Simulation summary

4H SiC(11-20) on top of Si2N2O(110) (Cmc21) by r2SCAN+rVV10 -> work of separation 3.49 J m⁻², smallest cross-interface atomic separation 1.77 angstrom, interfacial dipole 0.39 eV
Tm(10-10) (P63/mmc) on top of TiAl3(001) (I4/mmm) by r2SCAN+rVV10 -> work of separation 2.77 J m⁻², smallest cross-interface atomic separation 2.84 angstrom, Φ(Tm) − Φ(TiAl3) -0.65 eV
SrTiO3(110) (Pm-3m) on top of RbIO3(11-20) (R3m) by r2SCAN+rVV10 -> work of separation 0.71 J m⁻², smallest cross-interface atomic separation 2.10 angstrom, interfacial dipole 0.49 eV
PaAs(100) (Fm-3m) on top of ZrCl2(0001) (R3m) by r2SCAN+rVV10 (remark: this method failed a lab check: work of separation) -> work of separation 0.36 J m⁻²
ThSe2(101) (Pnma) on top of CaH2(001) (Pnma) by r2SCAN+rVV10 -> work of separation 0.55 J m⁻², smallest cross-interface atomic separation 2.16 angstrom, interfacial dipole 0.85 eV
La(0001) (P63/mmc) on top of GeTe(111) (Fm-3m) by r2SCAN+rVV10 (remark: this method failed a lab check: work of separation) -> work of separation 2.21 J m⁻²
Pm-3m CsCl(100) on P-4m2 InGaSb2(001) [zincblende (100)] by r2SCAN+rVV10 -> work of separation 0.23 J m⁻², smallest cross-interface atomic separation 2.78 angstrom, interfacial dipole -1.61 eV
Cu(100) (Fm-3m) on top of CaMg2N2(0001) (P-3m1) by r2SCAN+rVV10 (remark: this method failed a lab check: work of separation) -> work of separation 1.28 J m⁻²